First-principles data

Task: estimate the SevenNet-l3i5 (machine-learned potential) result for Hf3AgCu2 (P4/mmm).
Answer: lowest optical phonon at the zone centre (negative if imaginary) 54.73 cm⁻¹

Q: What does hybrid DFT (HSE06) give for AgAuCaSr (F-43m, no. 216)?
A: The lowest optical phonon at the zone centre (negative if imaginary) is 44.62 cm⁻¹.